According to r²SCAN, Ge$_3$Ir$_3$Sr (space group I4/mmm) has a net magnetization of 0.00 μ_B/atom.
According to r²SCAN, IMn$_2$Pd$_5$ (space group P$\bar{4}$m2) has a maximum on-site magnetic moment of 4.23 Bohr magnetons, a saturation magnetization of 0.01 T, a spin polarization ratio at the Fermi energy (absolute value) of 15 % and an energy of the lowest non-ferromagnetic order relative to the ferromagnetic state of -44 meV per magnetic atom.
At the r²SCAN level, Co8NiCu6 (space group P-3m1) (remark: the magnetic order is undecided) shows a maximum on-site magnetic moment of 1.96 Bohr magnetons, a saturation magnetization of 1.08 T, a spin polarization ratio at the Fermi energy (absolute value) of 54 % and an energy of the lowest non-ferromagnetic order relative to the ferromagnetic state of 0.0 meV per magnetic atom.
According to r²SCAN, AlC$_2$NSi$_2$ (space group P3m1) has a computed band-gap energy of 2.72 eV.
According to r²SCAN+rVV10, the (0001) h-gallium telluride surface has a specific surface energy of 0.12 J m⁻².
According to r²SCAN, Cu5Zn8 (space group I-43m) has a computed band-gap energy of 0.00 eV. Experimentally, it has a band gap of 0 eV (metallic, no gap).
According to r²SCAN, Hf3GeO8 (space group P-1) has a shear modulus G of 83 GPa and a tensile modulus of 217 GPa.
According to PBEsol, C$_4$Hf$_6$Pb$_3$ (space group P6$_3$/mmc) has an atomic volume of 17.1 Å3/atom.
At the r²SCAN level, the (100) Ge$_7$O$_{16}$Zr surface (space group Immm) shows a specific surface energy of 0.99 J m⁻².
According to r²SCAN+rVV10, Cs$_5$Ga$_{30}$La$_2$Th$_{10}$ (space group P6/mmm) has a net magnetization of 0.00 μ_B/atom.
At the r²SCAN level, HfIr$_6$Ta (space group Fm$\bar{3}$m) shows a compression modulus of 326 GPa.
According to r²SCAN, 4H-gallium antimonide (space group P6$_3$mc) has a shear modulus G of 35 GPa and a tensile modulus of 86 GPa. As measured, GaSb (F-43m) has a Young's modulus of 85 GPa (polycrystal, 298 K). As measured, GaSb (phase not stated) has a shear modulus of 34.2 GPa (isotropic average).
According to PBEsol, an interstitial H atom in BiPr$_5$Pt$_2$ (space group I4/mcm) (remark: 4f moments left out) has an E$_{bind}$ (single H interstitial) of 0.93 eV, a change in cell volume induced by one extra hydrogen atom of 3.9 Å³ and a ΔM$_{tot}$ of the cell on adding one H atom of 0.00 Bohr magnetons.
At the r²SCAN level, the (10$\bar{1}$) N$_6$Ta$_5$ surface (space group C2/m) shows a work function φ of 3.03 eV.
According to r²SCAN+U, GdMn$_8$O$_{48}$Se$_8$Sr$_7$ (space group P1) has a shear modulus G of 59 GPa and a tensile modulus of 153 GPa.
According to G0W0@r²SCAN, monoclinic LaTaO4 (space group P21/c) has a smallest direct quasiparticle gap from G0W0 on top of r2SCAN of 5.61 eV and a difference between the direct and fundamental band gaps (G0W0 from r2SCAN) of 0.13 eV.
According to RPBE, the (001) Cu$_4$V$_3$ surface (space group I4/mmm) (remark: on (001), next to Cu) has a DFT-RPBE CO$_2$ dissociation barrier starting from the gas-phase molecule of 1.47 eV, a RPBE transition-state energy for CO$_2$ dissociation of 1.47 eV and a RPBE energy of CO$_2$ fragments coadsorbed on neighboring sites of 0.83 eV.
At the HSE06 level, Ag$_2$GeS$_3$ (space group Cc) shows a formation energy of -0.31 eV per atom. Measurements on Ag2GeS3 (Cmc21) find a formation enthalpy of -198 kJ/mol (298 K, EMF).
According to r²SCAN, AlCTi$_2$ MAX phase (space group P6$_3$/mmc) has a compression modulus of 147 GPa. When it is measured, the bulk modulus is 144 GPa (MAX phase).
At the HSE06 level, AsBa$_4$Ca$_4$LaS$_{16}$Sr$_8$ (space group I4/m) shows a computed band-gap energy of 1.61 eV.
At the r²SCAN level, a neutral Sr-site vacancy in N$_2$SrZr (space group R$\bar{3}$m) shows a change in net magnetic moment per vacancy of 0.00 Bohr magnetons.
At the r²SCAN+rVV10 level, As$_6$Ca$_9$O$_{26}$Zn (space group P1) shows a calculated density of 3.89 g/cm3, a formation energy ΔE$_{cp}$ relative to the most competing phases of 23 meV per atom and an atomization energy per atom of 5.14 eV per atom.
At the r²SCANh level, O$_{48}$PdSi$_{16}$Ti$_7$ (space group P2) shows a computed E$_g$^SOC of 3.20 eV, a calculated density of 3.33 g/cm3 and a formation energy ΔE$_{cp}$ relative to the most competing phases of 41 meV per atom.
According to RPBE, the (111) surface of Cu3S2 (space group Ia-3) has a RPBE adsorption energy of H of -0.08 eV.